Calculated properties

compound; space group; case; method; remark; result
rhombohedral BaTiO3; R3m; Cd on Ba's site, with the pure elements as reservoirs; hybrid DFT (HSE06); not checked against measurements; "defect formation energy at mid-gap 5.31 eV; most stable charge state with the Fermi level at midgap 0.00 e; formation energy at the VBM for charge state +4 1.92 eV; formation energy at the VBM for charge state +2 3.37 eV; formation energy at the VBM for charge state 0 5.31 eV"
MgZn7Se8; F-43m; Ge on Se's site, an ordered alloy, on the 16e site with 4 Zn neighbours at a mean 2.47 Å, with the pure elements as reservoirs; r2SCAN with HSE06 band edges; not checked against measurements; "defect formation energy at mid-gap 3.99 eV; most stable charge state with the Fermi level at midgap 0.00 e"
ferroelectric LiTaO3; R3c, rhombohedral; Ta-site Pd, atoms exchanged with reservoirs of the pure elements; rev-vdW-DF2 with HSE06 band edges; not checked against measurements; "defect formation energy at mid-gap 9.62 eV; most stable charge state with the Fermi level at midgap -1 e"
α-As2Te3; C2/m, monoclinic; Ag interstitial defect, atoms exchanged with reservoirs of the pure elements; rev-vdW-DF2 with HSE06 band edges; "a lower state may be missing; not checked against measurements"; "defect formation energy at mid-gap 0.44 eV; most stable charge state with the Fermi level at midgap 1 e"